{"compound": "Al₂N₇Sc₅", "space_group": "#12", "method": "GGA-PBEsol", "remark": "doubtful: the gap is so narrow that the bands may be inverted", "harmonic average of the effective mass of holes over crystal directions [m_e]": 0.388}
{"compound": "Fe3CoPt3Ni5", "space_group": "Pmm2", "system": "+2% biaxial strain in the (001) plane", "method": "GGA-PBEsol", "lattice constant a [Å]": 3.683, "lattice parameter b [Å]": 3.686, "lattice constant c [Å]": 10.71, "crystallographic density D_x [g cm⁻³]": 12.63, "average nearest-neighbor distance ⟨d_NN⟩ [Å]": 2.559, "distance from iron to the closest atom in its first coordination shell [Å]": 2.559}
{"compound": "LiCr2InF8", "space_group": "I422", "system": "+2.4% biaxial strain in the (001) plane", "method": "CHGNet 0.3.0 (machine-learned potential)", "cell volume per atom [Å³ per atom]": 12.9}
{"compound": "ordered Cs₀.₅K₀.₅SnBr₃", "space_group": "#123", "method": "SevenNet-l3i5 (machine-learned potential)", "cell volume per atom [Å³ per atom]": 40.3}
{"compound": "ClI₂K₃", "space_group": "#164", "system": "+1.2% biaxial strain in the (11-20) plane", "method": "r²SCAN", "cell volume per atom [Å³ per atom]": 40.3}
{"compound": "ordered Ga₀.₅Al₀.₅Sb₀.₇₅As₀.₂₅", "space_group": "#42", "method": "PBE+D3(BJ)", "electron effective mass [m_e]": 0.12}
{"compound": "GaGe₂Te₅Y", "space_group": "#160", "method": "LDA", "remark": "without LO-TO splitting", "top zone-centre optical mode [cm^-1]": 201}
{"compound": "ordered Ga₀.₅Al₀.₅N", "space_group": "#8", "system": "-3.6% biaxial strain in the (100) plane", "method": "PW91", "electron effective mass [m_e]": 0.26}